Computed values

Ta4FeP [P4/mcc], Zn substituting for Fe, 1 in 4 by vdW-DF-cx → N(E) within ~0.4 eV of E_F 0.809 states/eV per atom
MgVF6 [R-3, No. 148], neutral fluorine self-interstitial, periodic cell with 32 atoms by GGA-PBEsol → N(E) within ~0.4 eV of E_F 0.458 states/eV per atom, spin polarisation of the electronic states near the Fermi level 93.62 %, net spin magnetisation per cell 3 μB, largest local magnetic moment (spin contribution) 0.726 μB
SrPtAl6 [P4/mmm, No. 123], neutral platinum-on-aluminum antisite (5-fold site), periodic cell with 32 atoms by HSE → N(E) within ~0.4 eV of E_F 0.272 states/eV per atom
antiperovskite Sc3InN [Pm-3m, No. 221] by r²SCAN → N(E) within ~0.4 eV of E_F 0.455 states/eV per atom
ScZrP2 [R-3m, No. 166], titanium incorporated on the zirconium sublattice, 1 in every 7 substituted by GGA-PBEsol → N(E) within ~0.4 eV of E_F 0.376 states/eV per atom
Mo2RhCo [Pmmm, No. 47] by HSE → N(E) within ~0.4 eV of E_F 0.485 states/eV per atom, G_Hill 145.3 GPa, VRH Young's modulus 374.5 GPa, isotropic Poisson ratio (VRH) 0.288, polycrystalline P-wave velocity 6.683 km/s, isotropic aggregate V_S 3.643 km/s
Ti2SnN [P6_3/mmc, No. 194], arsenic incorporated on the tin sublattice, 1 in every 8 substituted by r²SCAN+SOC → N(E) within ~0.4 eV of E_F 0.631 states/eV per atom
Ba4Ga2O [P21/m], Al substituting for Ga (7-fold site), 1 in 8 by HSE → N(E) within ~0.4 eV of E_F 0.614 states/eV per atom
MgV4O8 [Pm], neutral Mg-on-V antisite (site 4 of 4), 26-atom cell by r²SCAN → N(E) within ~0.4 eV of E_F 0.314 states/eV per atom, spin polarisation of the electronic states near the Fermi level 99.99 %, net spin magnetisation per cell 9 μB, largest local magnetic moment (spin contribution) 1.297 μB
B11 TiAg [P4/nmm], W substituting for Ti, 1 in 16 by SCAN → N(E) within ~0.4 eV of E_F 0.632 states/eV per atom
TaSiTe [P4/nmm], neutral Si vacancy, 24-atom cell by SG4 → N(E) within ~0.4 eV of E_F 0.523 states/eV per atom
Ta5Ti3C8 [R3m, No. 160], silicon incorporated on the carbon sublattice (site 8 of 8), 4.17% Si-doped by GGA-PBEsol → N(E) within ~0.4 eV of E_F 0.300 states/eV per atom
W3VS5Se3 [Pm, No. 6], neutral selenium monovacancy (site 1 of 3), periodic cell with 24 atoms by HSE → N(E) within ~0.4 eV of E_F 0.213 states/eV per atom
Ca2FeIr4Ge3 [P-4m2, No. 115] by r²SCAN (remark: not the ground state) → N(E) within ~0.4 eV of E_F 0.474 states/eV per atom, spin polarisation of the electronic states near the Fermi level -24.83 %, largest local magnetic moment (spin contribution) 3.249 μB
zirconium disilicide (ZrSi2) [C2/c, No. 15], indium incorporated on the zirconium sublattice, 1 in every 10 substituted by r²SCAN+SOC → N(E) within ~0.4 eV of E_F 0.278 states/eV per atom
NiCuAl2 [Fm-3m, No. 225], gold incorporated on the copper sublattice, 1 in every 8 substituted by r²SCAN+SOC → N(E) within ~0.4 eV of E_F 0.228 states/eV per atom
Ta2AgAl3 [P6_3/mmc, No. 194] by r²SCAN → N(E) within ~0.4 eV of E_F 0.262 states/eV per atom
Ti8Al7Ge [Immm, No. 71], close dopant pair by HISS → N(E) within ~0.4 eV of E_F 0.474 states/eV per atom
MgLa4N [P-1, No. 2] by r²SCAN → N(E) within ~0.4 eV of E_F 0.998 states/eV per atom
TiNb [I4/mmm, No. 139] by GGA-PBEsol → N(E) within ~0.4 eV of E_F 1.641 states/eV per atom
Co3Si [P6_3/mmc, No. 194], tantalum incorporated on the cobalt sublattice, 1 in every 18 substituted by r²SCAN → N(E) within ~0.4 eV of E_F 1.004 states/eV per atom
TiV5 [C2/m, No. 12], zirconium incorporated on the titanium sublattice, 1 in every 4 substituted by GGA-PBEsol → N(E) within ~0.4 eV of E_F 1.580 states/eV per atom
PbTe3 [P4/nmm, No. 129], bismuth incorporated on the lead sublattice, 1 in every 8 substituted by HSE → N(E) within ~0.4 eV of E_F 0.363 states/eV per atom
CdGaBiTe [Cm] by HSE → N(E) within ~0.4 eV of E_F 0.048 states/eV per atom